First-principles data

Formula & Space group & Functional & Formation enthalpy [eV per atom] \\
\hline
AlCuBr$_{4}$ & I-4 & HSE & -1.09 \\